formula & space group & case & method & remark & change of the net moment by a vacancy [μB] \\
\hline
V$_2$PdO$_6$ & C2/c & neutral vacancy on the oxygen sublattice & r²SCANh & - & 0.00 \\
Zr$_3$Hf$_2$N$_4$ & P$\bar{3}$m1 & neutral vacancy on the nitrogen sublattice & r²SCAN & - & 0.00 \\
ScY$_2$N$_3$ & Immm & neutral vacancy on the nitrogen sublattice & r²SCAN & - & 0.00 \\
W$_2$ScCsO$_8$ & P$\bar{3}$m1 & neutral vacancy on the tungsten sublattice & r²SCAN & - & 0.00 \\
In$_2$Au$_2$Sr & P4/nmm & neutral vacancy on the gold sublattice & r²SCAN & - & 0.00 \\
CuYTe$_2$ & P2/m & neutral vacancy on the copper sublattice & r²SCAN+rVV10 & - & 0.00 \\
C15 Ni$_2$Ca & Fd$\bar{3}$m & neutral vacancy on the nickel sublattice & r²SCAN & - & -0.30 \\
InMg$_2$AgSe$_4$ & Pmn2$_1$ & neutral vacancy on the silver sublattice & r²SCAN+rVV10 & - & 0.00 \\
chalcopyrite GaAgSe$_2$ & - & neutral vacancy on the silver sublattice & r²SCAN+rVV10 & - & 0.00 \\
La2BiO2 & I4/mmm & neutral O vacancy & r²SCAN & - & 0.00 \\
SnPbTe$_2$ & P4/mmm & neutral vacancy on the tellurium sublattice & r²SCAN+rVV10 & - & 0.00 \\
NdMn3V4O12 & Im-3 & neutral O vacancy & r²SCAN & 4f moments left out & 0.00 \\
ziesite (V$_2$Cu$_2$O$_7$) & - & neutral vacancy on the oxygen sublattice & r²SCAN & - & 2.02 \\
MgZn4S5 & I-4 & neutral Zn vacancy & r²SCAN+rVV10 & - & 0.00 \\
Zn$_4$Au$_4$Na$_5$ & I4/m & neutral vacancy on the sodium sublattice & r²SCAN & - & 0.00 \\
Mo$_4$N$_3$ & Imm2 & neutral vacancy on the nitrogen sublattice & r²SCAN & - & 0.00 \\